r2SCAN+rVV10 predicts that Rb2HgCdBr6 (space group C2/m) has an electrons per atom (filled shells, Br 4p) of 5.6 and a band centre from the valence band top (filled shells, Br 4p) of -1.48 eV.

r2SCAN predicts that Hf3NiRhAuAl3 (space group P-6) has an electrons per atom (filled shells, Au 5d) of 9.4, a band centre from the Fermi level (filled shells, Au 5d) of -5.93 eV, an electrons per atom (filled shells, Al 3p) of 2.5 and a band centre from the Fermi level (filled shells, Al 3p) of -3.35 eV.

r2SCAN+U predicts that cubic PaCoBa2O6 (space group Fm-3m) has an electrons per atom (filled shells, Pa 5f) of 1.6, a band centre from the valence band top (filled shells, Pa 5f) of -1.81 eV, an electrons per atom (filled shells, O 2p) of 4.9 and a band centre from the valence band top (filled shells, O 2p) of -1.98 eV.

r2SCAN+rVV10 gives orthorhombic Sn2AgTeSe2 (space group Cmc2_1) an electrons per atom (filled shells, Ag 4d) of 9.9, a band centre from the Fermi level (filled shells, Ag 4d) of -3.75 eV, an electrons per atom (filled shells, Sn 5s) of 1.7, a band centre from the Fermi level (filled shells, Sn 5s) of -6.15 eV, an electrons per atom (filled shells, Sn 5p) of 2.0 and an electrons per atom (filled shells, Te 5s) of 1.8.

r2SCAN+rVV10 gives triclinic C7H9Cl4Hg2NO (space group P-1) an electrons per atom (filled shells, N 2p) of 3.6, a band centre from the valence band top (filled shells, N 2p) of -4.81 eV, an electrons per atom (filled shells, H 1s) of 0.7, a band centre from the valence band top (filled shells, H 1s) of -5.18 eV, an electrons per atom (filled shells, Hg 5d) of 9.9 and a band centre from the valence band top (filled shells, Hg 5d) of -5.18 eV.

r2SCAN gives Sr2AgIn4Al3 (space group P-4m2) an electrons per atom (filled shells, Ag 4d) of 9.8, a band centre from the Fermi level (filled shells, Ag 4d) of -5.01 eV, an electrons per atom (filled shells, In 5s) of 1.1, a band centre from the Fermi level (filled shells, In 5s) of -5.95 eV, an electrons per atom (filled shells, In 5p) of 2.4 and a band centre from the Fermi level (filled shells, In 5p) of -2.77 eV.

r2SCAN predicts that tetragonal Ru5NbZr2Si2 (space group P4/mbm) has an electrons per atom (filled shells, Si 3p) of 2.7 and a band centre from the Fermi level (filled shells, Si 3p) of -4.87 eV.

r2SCAN+rVV10 predicts that tetragonal NbHg2Br5 (space group I4mm) has an electrons per atom (filled shells, Hg 5d) of 10, a band centre from the Fermi level (filled shells, Hg 5d) of -6.29 eV, an electrons per atom (filled shells, Nb 4d) of 3.7, an electrons per atom (filled shells, Br 4p) of 5.3 and a band centre from the Fermi level (filled shells, Br 4p) of -3.80 eV.

r2SCAN gives tetragonal AuNi4La2As3 (space group P-4m2) an electrons per atom (filled shells, Au 5d) of 9.6, a band centre from the Fermi level (filled shells, Au 5d) of -5.17 eV, an electrons per atom (filled shells, As 4s) of 1.6, a band centre from the Fermi level (filled shells, As 4s) of -11.72 eV, an electrons per atom (filled shells, As 4p) of 3.8 and a band centre from the Fermi level (filled shells, As 4p) of -3.95 eV.

r2SCAN predicts that cubic PdCo4Hf (space group F-43m) has an electrons per atom (filled shells, Hf 5d) of 3.2, a band centre from the Fermi level (filled shells, Hf 5d) of -2.85 eV, an electrons per atom (filled shells, Co 3d) of 7.7, a band centre from the Fermi level (filled shells, Co 3d) of -2.89 eV, an electrons per atom (filled shells, Pd 4d) of 9.3 and a band centre from the Fermi level (filled shells, Pd 4d) of -3.39 eV.

r2SCAN predicts that orthorhombic In5Ho3 (space group Cmcm) has an electrons per atom (filled shells, Ho 5d) of 2.2, a band centre from the Fermi level (filled shells, Ho 5d) of -1.91 eV, an electrons per atom (filled shells, In 5s) of 1.1, a band centre from the Fermi level (filled shells, In 5s) of -5.64 eV, an electrons per atom (filled shells, In 5p) of 2.1 and a band centre from the Fermi level (filled shells, In 5p) of -2.63 eV.

r2SCAN+rVV10 predicts that Cs2EuNb6Br18 (space group R-3) has an electrons per atom (filled shells, Cs 5p) of 6.0, a band centre from the valence band top (filled shells, Cs 5p) of -9.47 eV, an electrons per atom (filled shells, Eu 5d) of 1.3, an electrons per atom (filled shells, Eu 4f) of 7.0, a band centre from the valence band top (filled shells, Eu 4f) of -0.15 eV and an electrons per atom (filled shells, Nb 4d) of 3.8.

r2SCAN+rVV10 gives orthorhombic ZrGeTe3Se (space group Cmc2_1) an electrons per atom (filled shells, Zr 4d) of 3.0, a band centre from the valence band top (filled shells, Zr 4d) of -2.69 eV, an electrons per atom (filled shells, Ge 4s) of 1.6, a band centre from the valence band top (filled shells, Ge 4s) of -8.26 eV, an electrons per atom (filled shells, Ge 4p) of 2.4 and an electrons per atom (filled shells, Te 5s) of 1.8.

r2SCAN predicts that BaAg9In2 (space group R-3m) has an electrons per atom (filled shells, In 5p) of 2.3 and a band centre from the Fermi level (filled shells, In 5p) of -2.73 eV.

r2SCAN gives orthorhombic Sn3V12Sb (space group Pmmm) an electrons per atom (filled shells, Sb 5s) of 1.5, a band centre from the Fermi level (filled shells, Sb 5s) of -10.93 eV, an electrons per atom (filled shells, Sb 5p) of 3.7 and a band centre from the Fermi level (filled shells, Sb 5p) of -4.45 eV.

r2SCAN predicts that Y3Mn2C6 (space group P63/m) has an electrons per atom (filled shells, Y 4d) of 1.9, a band centre from the Fermi level (filled shells, Y 4d) of -3.80 eV, an electrons per atom (filled shells, Mn 3d) of 5.7, a band centre from the Fermi level (filled shells, Mn 3d) of -2.71 eV, an electrons per atom (filled shells, C 2p) of 3.2 and a band centre from the Fermi level (filled shells, C 2p) of -5.29 eV.

r2SCAN+rVV10 predicts that monoclinic GdKGeSe4 (space group P2_1) has an electrons per atom (filled shells, K 3p) of 6.0, a band centre from the valence band top (filled shells, K 3p) of -13.33 eV, an electrons per atom (filled shells, Gd 5d) of 1.7, an electrons per atom (filled shells, Gd 4f) of 7.1, a band centre from the valence band top (filled shells, Gd 4f) of -4.70 eV and an electrons per atom (filled shells, Ge 4s) of 1.2.

r2SCAN+rVV10 gives monoclinic AgBa4I2Br (space group P2/m) an electrons per atom (filled shells, Br 4p) of 5.7 and a band centre from the Fermi level (filled shells, Br 4p) of -6.14 eV.

r2SCAN+rVV10 predicts that C8H28Cl8N4O2Sn (space group P-1) has an electrons per atom (filled shells, Sn 5p) of 1.1, a band centre from the valence band top (filled shells, Sn 5p) of -2.87 eV, an electrons per atom (filled shells, C 2p) of 2.9, a band centre from the valence band top (filled shells, C 2p) of -5.04 eV, an electrons per atom (filled shells, O 2p) of 5.0 and a band centre from the valence band top (filled shells, O 2p) of -3.23 eV.

r2SCAN+rVV10 gives monoclinic ZrAuTlSe3 (space group P2_1/m) an electrons per atom (filled shells, Se 4p) of 4.5 and a band centre from the valence band top (filled shells, Se 4p) of -2.90 eV.

r2SCAN predicts that monoclinic Pt8NiW2 (space group C2/m) has an electrons per atom (filled shells, W 5d) of 4.8, a band centre from the Fermi level (filled shells, W 5d) of -3.57 eV, an electrons per atom (filled shells, Ni 3d) of 8.7, a band centre from the Fermi level (filled shells, Ni 3d) of -1.93 eV, an electrons per atom (filled shells, Pt 5d) of 8.9 and a band centre from the Fermi level (filled shells, Pt 5d) of -3.87 eV.

r2SCAN gives Sc4GeSe3 (space group I4/mmm) an electrons per atom (filled shells, Se 4p) of 4.7 and a band centre from the Fermi level (filled shells, Se 4p) of -5.04 eV.

r2SCAN gives monoclinic K2OsN3O5Cl3 (space group P2_1/m) an electrons per atom (filled shells, Cl 3p) of 5.5, a band centre from the valence band top (filled shells, Cl 3p) of -1.93 eV, an electrons per atom (filled shells, O 2p) of 4.4 and a band centre from the valence band top (filled shells, O 2p) of -3.96 eV.

r2SCAN predicts that hexagonal VLiSeS (space group P6_3mc) has an electrons per atom (filled shells, V 3d) of 3.8, a band centre from the valence band top (filled shells, V 3d) of -2.00 eV, an electrons per atom (filled shells, Se 4p) of 4.7, a band centre from the valence band top (filled shells, Se 4p) of -3.42 eV, an electrons per atom (filled shells, S 3p) of 4.8 and a band centre from the valence band top (filled shells, S 3p) of -3.78 eV.